Calculated properties

Task: estimate the HSE result for the (100) surface of Ce₂Pd₂Pb (P4/mbm) (film thickness 7.8 Å) (remark: doubtful: it includes the strain energy of another functional's geometry).
Answer: E_surf 1.2 J m-2

Q: What does PET-OMAD-S (machine-learned potential) give for Zr₆GeSb₂ (P6̄2m)?
A: The wavenumber of the lowest-lying optical phonon at the Brillouin zone centre (negative if imaginary) is 78.45 cm-1.

Q: What does PBEsol+D3(BJ) give for the (100) surface of Ga₂BN₂P (Imm2) (film thickness 4.8 Å)?
A: The CBM depth below vacuum is 4.6 eV.

Task: estimate the SevenNet-l3i5 (machine-learned potential) result for the (100) surface of Ag₂Ga₂SSe₃ (C2) (film thickness 16.3 Å).
Answer: E_surf 0.5 J m-2

Q: What does PBEsol+DMFT give for NiSe (R3̄m)?
A: The largest paramagnetic-state d-shell local moment at long times is 0.091 μ_B, the largest instantaneous d-shell moment m_inst is 1.069 μ_B and the quasiparticle mass enhancement is 1.343.

Q: What does GGA-PBEsol give for Y₄Fe₄InGa (C2/m)?
A: The enthalpy of formation is -0.2 eV/atom.

Q: What does r²SCAN give for Nb₅VMoMn (Amm2)?
A: The atomic volume is 16 Å3/atom.

Q: What does r²SCAN give for Pt incorporated on the Ga sublattice in chalcopyrite AgGaS₂ (I4̄2d) (1 out of 8)?
A: The total magnetization of the cell is 3.001 μ_B and the maximum local spin moment is 1.104 μ_B.

Task: estimate the r²SCAN result for Br incorporated on the O sublattice (2-fold site) in Sr₃V₂O₈ (R3̄m) (1 out of 16).
Answer: total magnetization of the cell 1 μ_B and maximum local spin moment 0.746 μ_B

Task: estimate the MVS result for neutral Nb on the Pt site in Nb₆WPt (I4/mmm) (32-atom host supercell).
Answer: electronic DOS in a window of about ±0.4 eV centered on the Fermi energy 0.782 states/eV per atom

Q: What does r²SCAN give for the (110) surface of LiTiSi₂O₆ (C2/c) (film thickness 12.6 Å)?
A: The E_surf is 0.9 J m-2.

Task: estimate the rev-vdW-DF2 result for the (010) surface of La₃Al₄Ge₂ (C2/m) (film thickness 4.3 Å) (remark: doubtful: it includes the strain energy of another functional's geometry).
Answer: E_surf 1.3 J m-2